Ba2ZnSn in Fm-3m by r²SCAN -> formation energy -0.5 eV/atom
rhombohedral Pr2NiCoO6 in R-3 by r2SCAN+U -> formation energy -2.5 eV/atom
MnRh5 in P4/mmm by r²SCAN -> formation energy -0.1 eV/atom
Cs2C2O4 in P21/c by r²SCAN -> formation energy -1.7 eV/atom
monoclinic KMn2Cr3Te8 in C2/m by r2SCAN+rVV10 -> formation energy -0.6 eV/atom
orthorhombic Fr2PtSb in Amm2 by r2SCAN+rVV10 -> formation energy -0.4 eV/atom
rhombohedral Ni2GaAl4 in R-3m by r²SCAN -> formation energy -0.4 eV/atom
orthorhombic FrLiSO4 in Pnma by r²SCAN -> formation energy -2.0 eV/atom
tetragonal Ba2Pt4Sb3As in P-4m2 by r²SCAN -> formation energy -0.9 eV/atom
cubic Fr2LiAmBr6 in Fm-3m by r2SCAN+rVV10 -> formation energy -1.9 eV/atom
Mg2MnB6 in Pbam by r²SCAN -> formation energy -0.3 eV/atom
monoclinic CeYbSi2O7 in C2 by r2SCAN+U -> formation energy -3.5 eV/atom
monoclinic PdCu4Au in P21/m by r²SCAN -> formation energy -0.1 eV/atom
monoclinic Y3Cu3Si in C2/m by r²SCAN -> formation energy -0.4 eV/atom
triclinic CsCuInBr6 in P1 by r2SCAN+rVV10 -> formation energy -1.0 eV/atom
triclinic Y12SnSi4S28 in P1 by r²SCAN -> formation energy -1.8 eV/atom
monoclinic Sr2SnO(PO4)2 in C2/c by r²SCAN -> formation energy -2.8 eV/atom
monoclinic MgTh8S17 in C2/m by r²SCAN -> formation energy -2.3 eV/atom
tetragonal Pt4CuZn5 in P4/mmm by r²SCAN -> formation energy -0.5 eV/atom
tetragonal TaVCo2 in P4/mmm by r²SCAN -> formation energy -0.2 eV/atom
cubic Cu3I4 in P-43m by r2SCAN+rVV10 -> formation energy -0.2 eV/atom
monoclinic BiMnBr5 in C2/c by r2SCAN+U+rVV10 -> formation energy -0.9 eV/atom
triclinic ZnNiTcO4 in P1 by r2SCAN+U -> formation energy -1.6 eV/atom
monoclinic NaVS2F2 in P21/m by r²SCAN -> formation energy -1.9 eV/atom